DFT results

When MoO(SO4) (P4/n) is calculated with r2SCAN meta-GGA, the K0 is 95 GPa.